First-principles data

We ran the study of adsorption in HSE06 (starting from r2SCAN's structures) on the (310) surface of Cu7Ge2 (C2/m) and found that its HSE06 adsorption energy of H is -0.36 eV, its HSE06 adsorption energy of S is -0.79 eV and its HSE06 adsorption energy difference ΔE_H* − ΔE_S* is 0.43 eV.
When the (001) surface of Zr3In (Pmma) is calculated with the study of adsorption in HSE06 (starting from r2SCAN's structures), the HSE06 adsorption energy of H is -0.28 eV.